Simulation summary

compound	space group	case	functional	remark	result
AsCuSb	P2_13, #198	under 1 GPa pressure	HSE12s	-	calculated bandgap energy 0.00 eV
full-Heusler AlCo2Mn	-	-1.6% equibiaxial strain in (110)	DFT-PBEsol	-	density ρ 7.632 g/cm^3; nearest-neighbor distance averaged over all atoms 2.396 Å; minimum first-shell coordination distance d_min of Al 2.397 Å; maximum distance from Al to its first-shell neighbors 2.437 Å; out-of-plane strain normal to (110) 0.957 %
LuGe	Cmcm	on the lattice of YGe	PET-MAD-S 1.6 (machine-learned potential)	-	VRH shear modulus G 41.56 GPa; Hill Young's modulus EH 100.5 GPa; VRH Poisson's ratio 0.209; longitudinal sound velocity vl (polycrystalline) 3.545 km s⁻¹; transverse wave speed cT in a polycrystalline solid 2.150 km s⁻¹; Debye temperature derived from elastic moduli 249.2 K
AlPo2Tl	I4/mcm, #140	+4.5% equibiaxial strain in (001)	DFT (r2SCAN)	-	median energy of optical transitions 3.251 eV; energy relative to the unstrained structure 16.10 meV/atom; average in-plane stress (tensile positive) 1.587 GPa
AlMg2NbO6	Fm-3m, #225	-	DFT (r2SCAN)	doubtful	harmonic mean of the directional hole effective masses 1.380 m0
ZrRhP	Pnma	-	DFT (LDA)	-	electronic DOS in a window of about ±0.4 eV centered on the Fermi energy 0.275 states/eV per atom
Sc4Bi2SeS	I-4m2	on the lattice of In4Bi2SeS	OFR2	-	calculated bandgap energy 0.00 eV
Al4LaY	F-43m, #216	-	DFT-PBEsol	-	K0 76 GPa
AgCu2	I4/mmm, #139	-	vdW-DF-cx	-	E_f 0.09 eV atom⁻¹
GaHf4O8	F-43m, #216	-1% equibiaxial strain in (001)	hybrid DFT (HSE06)	-	V/N 15.0 A^3/atom
LiS3Ta	Pnma, #62	+2% equibiaxial strain in (010)	CAM-B3LYP	-	calculated smallest valence-to-conduction band gap at the same k-point 4.352 eV
tetragonal pentaerythritol (C5H12O4)	-	under 6 GPa pressure	DFT (LDA)	-	me* 0.81 m0